Calculated properties

1. orthorhombic CsLaMnTe3 (Cmcm): r²SCAN+rVV10 m_e*[001] 1.9 m0, m_e* along a 2.5 m0, electron effective mass along b 12 m0
2. triclinic AgTiMoO6 (P1): r2SCAN CB effective mass m_e* at 21° from the a* direction 1.5 m0, electron effective mass along an axis tilted 7 degrees from [01−1] 3.1 m0, electron effective mass along an axis tilted 20 degrees from [1−1−1] 29 m0
3. trigonal GdCrSO6 (P-31c): r²SCAN+U effective mass of electrons in the (001) plane 12 m0, m_e*[001] 3.2 m0
4. monoclinic titanous chloride (C2/c): r²SCAN+U+rVV10 conduction-band effective mass at 13° from the a axis 9.5 m0, effective electron mass at 13° to the ab-plane normal 16 m0